Simulation summary

AM05 predicts that a neutral Pd vacancy (site 2 of 4) in Cr2Pd9Sb [P4/mmm] (24-atom cell, from the pure elements) (remark: doubtful: it includes the strain energy of another functional's geometry) has a defect formation enthalpy ΔH$_f$ of 2.00 eV.
PET-OMat-S (machine-learned potential) predicts that a neutral cobalt-on-chromium antisite (CoCr) in Co$_3$Cr [P4/mmm] (supercell of 32 atoms, under cobalt-rich conditions) has a defect formation enthalpy ΔH$_f$ of 0.24 eV.
DFT-LDA predicts that a neutral tin vacancy (VSn) (site 2 of 4) in CGe$_7$Si$_4$Sn$_4$ [Pm] (32-atom supercell, referenced to the pure elements) (remark: doubtful: it includes the strain energy of another functional's geometry) has a defect formation enthalpy ΔH$_f$ of 2.53 eV.
r2SCAN meta-GGA predicts that a neutral magnesium vacancy (VMg) in Cu$_4$MgZr [F$\bar{4}$3m] (24-atom supercell, referenced to the pure elements) has a defect formation enthalpy ΔH$_f$ of 1.59 eV.
DFT (PBEsol) gives a neutral O interstitial in Cs2ZrO3 [Cmcm] (36-atom cell, from the pure elements) a defect formation enthalpy ΔH$_f$ of -0.15 eV.
r2SCAN meta-GGA predicts that a neutral carbon vacancy (Vac$_\text{C}$) (site 4 of 5) in C$_5$Ta$_3$TiV [R3m] (40-atom supercell, referenced to the pure elements) has a defect formation enthalpy ΔH$_f$ of 1.19 eV.
HSE06 hybrid DFT predicts that a neutral lithium-on-antimony antisite (LiSb) in K$_2$LiSb [Cmcm] (32-atom supercell, referenced to the pure elements) (remark: doubtful: it includes the strain energy of another functional's geometry) has a defect formation enthalpy ΔH$_f$ of 3.76 eV.
DFT (PBEsol) gives a neutral W vacancy (next to 12 Co, 1 Mo and 3 W) in NbW2MoCo8 [P3m1] (36-atom cell, from the pure elements) a defect formation enthalpy ΔH$_f$ of 3.34 eV.
HSE06 hybrid DFT gives a neutral oxygen vacancy (VO) (next to 3 Ga and 2 Mg) in AlGaMgO$_4$ [C2/m] (42-atom supercell, referenced to the pure elements) (remark: doubtful: it includes the strain energy of another functional's geometry) a defect formation enthalpy ΔH$_f$ of 5.20 eV.
BEEF-vdW predicts that a neutral zinc vacancy (VZn) (site 1 of 4) in CuHf$_3$Zn$_8$ [Cm] (36-atom supercell, referenced to the pure elements) (remark: doubtful: it includes the strain energy of another functional's geometry) has a defect formation enthalpy ΔH$_f$ of 0.35 eV.
SG4 gives a neutral selenium vacancy (VSe) in Ge$_7$S$_3$SeTe$_3$ [P1] (70-atom supercell, referenced to the pure elements) (remark: doubtful: it includes the strain energy of another functional's geometry) a defect formation enthalpy ΔH$_f$ of 1.77 eV.
r2SCAN-L predicts that the neutral hydrogen interstitial (H$_\text{i}$) in Ge$_7$Si$_4$Sn [Pm] (24-atom supercell, referenced to the pure elements) (remark: doubtful: it includes the strain energy of another functional's geometry) has a defect formation enthalpy ΔH$_f$ of 1.46 eV.